Calculated properties

SiH₃N(CH₃)₂ adsorbed on the Si-terminated (111) face of C54-type TiSi₂ after preadsorption of 13.2 F atoms per nm², periodic surface cell of 1.36 square nanometres; rev-vdW-DF2 (remark: the surface itself rearranges; the layer rearranges into a lower form than its reference; it may split as it lands; the layer has a lower arrangement that the search missed; the search may have missed a lower arrangement of the layer; may include a further rebuilding of the surface; the layer is metastable); shortest interfacial N–Si bond, adsorbate N to surface Si 1.99 Å; longest C-N bond length in the adsorbate 1.51 Å; N–Si bond distance in the adsorbate 1.85 Å; longest Si-H bond length in the adsorbate 1.49 Å